- intermetallic TiPt3 (space group No. 139): DFT-PBEsol energy of formation -0.84 eV/atom
- intermetallic WRu2Ni (space group No. 139): DFT-r2SCAN energy of formation 0.04 eV/atom
- Cd2AlBiO6 (space group R3): vdW-DF-cx energy of formation -1.56 eV/atom
- Br3IInKRb2 (space group No. 6): DFT-HSE06 energy of formation -1.57 eV/atom
- MgCd3Te3S (space group Cm): DFT-r2SCAN energy of formation -0.76 eV/atom
- Hf2ZrMoSi2 (hafnium zirconium molybdenum silicide) (space group No. 42): TM energy of formation -0.73 eV/atom
- BaMgO8Si2Sr2 (space group No. 164): DFT-HSE06 energy of formation -3.09 eV/atom
- Bi3Mn6S2Se (space group No. 12): DFT-r2SCAN energy of formation -0.43 eV/atom
- intermetallic HfRuIr6 (space group No. 123): DFT-HSE06 energy of formation -0.41 eV/atom
- Cd2Al3InO8 (space group R-3m): DFT-HSE06 energy of formation -2.26 eV/atom
- K2SeS (space group P63mc): r2SCAN+D3(BJ) energy of formation -1.15 eV/atom
- intermetallic NbRuRhGa (space group No. 216): TPSS energy of formation -0.50 eV/atom